substitutional F at the O site in low-density amorphous InGaZnO4 (ρ = 5.24 g/cm³), O site, d(Ga–O) = 1.80, 1.87 Å and d(Zn–O) = 1.95 Å in the defect-free cell by DD-PBE0 (remark: a learned potential made the glass; not checked against measurements; one site in one model; the ion has left its site, so it's more like an interstitial near a neutral vacancy) → trap depth Ec − Et (+/-) 0.01 eV
substitutional N on the O site in amorphous Ga-Zn-O (Ga:Zn = 2:1), on the oxygen site formerly bound to gallium at 1.94 and 2.13 Å and to zinc at 1.97 and 1.98 Å by DD-PBE0 (remark: a learned potential made the glass; not checked against measurements, and a related check on crystals missed; one site in one model) → trap depth Ec − Et (+/-) 2.50 eV, trap level Et − Ev (+/-) 1.93 eV